Computed values

monoclinic CI3F3Si (C2/m) by r2SCAN+D3(BJ)+SOC → electron effective mass m* 1.16 m_0
triclinic C17H15NS4 (P1) by TASK (remark: doubtful) → electron effective mass m* 2.78 m_0